First-principles data

[LAK on r2SCAN geometries] amorphous-phase InGaZnO4, O atom (bonded to 3 In and 1 Ga at 1.89 to 2.52 Å), melt-quench model no. 1, without defects (remark: such values missed their lab check; a learned potential made the glass): ¹⁷O C_Q = 3.20 MHz